Computed values

PBEsol predicts that TlBi2 [P6/mmm] has an Allen–Dynes logarithmic average frequency of 5.1 meV, an intrinsic London penetration depth of 37 nm, a ξ_clean of 155 nm, a spread of SC gap Δ(k) over the FS of 42 % and a λ × mean-squared phonon energy of 43 meV².

r2SCAN gives Li2Sc2MgTi2B12 [No. 160] an Allen–Dynes logarithmic average frequency of 56.2 meV, a clean-limit London penetration depth (r2SCAN) of 64 nm, an intrinsic coherence length ξ_0 from r²SCAN of 1242 nm, a superconducting gap variation over the Fermi surface (r2SCAN) of 671 % and a λ⟨ω²⟩ (r2SCAN) of 1473 meV².

r2SCAN predicts that Y3CO [No. 12] (spin-orbit: if heavy) has an Allen–Dynes logarithmic average frequency of 24.2 meV and a product λ⟨ω²⟩ of EPC constant and mean square phonon frequency in r2SCAN, with any SOC correction of 287 meV².

PBEsol gives Sc5S4Cl2 [No. 164] an Allen–Dynes logarithmic average frequency of 17.3 meV, an intrinsic London penetration depth of 60 nm, a ξ_clean of 79 nm, a spread of SC gap Δ(k) over the FS of 56 % and a λ × mean-squared phonon energy of 308 meV².

PBEsol predicts that ScCoB4 [No. 55] has an Allen–Dynes logarithmic average frequency of 47.2 meV, an intrinsic London penetration depth of 79 nm, a ξ_clean of 1105 nm and a λ × mean-squared phonon energy of 1231 meV².

r2SCAN predicts that Ti3N [No. 182] (spin-orbit: if heavy) has an Allen–Dynes logarithmic average frequency of 22.7 meV and a product λ⟨ω²⟩ of EPC constant and mean square phonon frequency in r2SCAN, with any SOC correction of 228 meV².

PBEsol gives Be3Ti4N6 [No. 160] an Allen–Dynes logarithmic average frequency of 37.6 meV, an intrinsic London penetration depth of 54 nm, a ξ_clean of 205 nm, a spread of SC gap Δ(k) over the FS of 41 % and a λ × mean-squared phonon energy of 968 meV².

r2SCAN gives LiC5 [No. 12] (spin-orbit: if heavy) an Allen–Dynes logarithmic average frequency of 89.0 meV, a clean-limit coherence length (r2SCAN, with any SOC correction) of 744 nm, a relative width of the superconducting gap distribution on the Fermi surface in r2SCAN, with any spin-orbit coupling correction of 15 % and a product λ⟨ω²⟩ of EPC constant and mean square phonon frequency in r2SCAN, with any SOC correction of 6739 meV².